Calculated properties

Crystal	Case	Theory	Remark	Molecular adsorption energy (negative if bound) [eV]
a-SiO<sub>2</sub> with a surface OH coverage of 4.1 per nm²	bis(acetylacetonato)dicarbonylruthenium adsorbed on a full inhibitor layer of bis(dimethylamino)dimethylsilane (bound by SiMe2(NMe2)2 + H* → SiC4H12N* + C2H7N; 2.1 per nm²), in-plane cell area 1.45 nm²	ωB97M-V//r2SCAN+rVV10	not checked against measurements; one patch of a glass that a learned potential made; the slab has a lower form	-0.87